| Formula | Space group | Method | Remark | Total magnetic moment per atom [μB/atom] |
|---|---|---|---|---|
| monoclinic YLiO2 | - | r2SCAN0 | - | 0.00 |
| SnAu3 | I4/mmm | r2SCAN | - | 0.00 |
| PbBiO2Br | I4mm | r2SCAN | - | 0.00 |
| Tl5As | C2/m | r2SCAN | - | 0.00 |
| Sr3N2 | Ia-3 | r2SCAN | - | 0.00 |
| InZnAgTe3 | Cm | r2SCAN | - | 0.00 |
| Ho2SbO2 | I4/mmm | r2SCAN | 4f moments left out | 0.00 |
| Fe5Ir7 | I-4m2 | r2SCAN | - | 0.00 |
| TiAlN2 | P4/mmm | r2SCAN | - | 0.00 |
| Ni2Mg2Ge | Immm | r2SCAN | - | 0.00 |
| CdSiP2 | I-42d | HSE06 | - | 0.00 |
| AuRh3La4 | Pmm2 | r2SCAN | - | 0.00 |
| MgCuSn | F-43m | PBEsol | - | 0.00 |
| Zn2ZrGe2 | Cmcm | r2SCAN+rVV10 | - | 0.00 |
| Ni3Sn-type InTi3 | - | r2SCAN+rVV10 | - | 0.00 |
| RhNi12Fe3 | P4/mmm | r2SCAN | - | 1.15 |
| VNiLiO4 | Imma | r2SCAN+U | - | 0.00 |
| Pd5ZnP | P4/mmm | r2SCAN | - | 0.00 |
| Ag2CdSiTe2Se2 | C2 | r2SCAN | - | 0.00 |
| HgTeSe2 | P21 | HSE06+D3 | - | 0.00 |
| InCd2AgS4 | Pmn21 | r2SCAN+rVV10 | - | 0.00 |
| Hf3MgN4 | Pm-3m | PBEsol | - | 0.00 |
| Sc10Ge3Te3 | P-62m | r2SCAN | - | 0.20 |
| CoPO4 | Cc | r2SCAN+U | - | 0.00 |
| Sc6As5Se | C2/m | r2SCAN | - | 0.00 |
| Ca5B3O9F | Cm | r2SCANh | - | 0.00 |
| Ca3LaSi8 | P-4m2 | r2SCAN | - | 0.00 |
| Ti8C2N3 | C2/m | r2SCAN | - | 0.00 |
| BiPb4 | R-3m | r2SCAN | - | 0.00 |
| In3TlLi6 | P21/m | r2SCAN | - | 0.00 |
| SrAl2O7B2 | R-3c | r2SCAN | - | 0.00 |
| Os3Si7 | Im-3m | r2SCAN | - | 0.00 |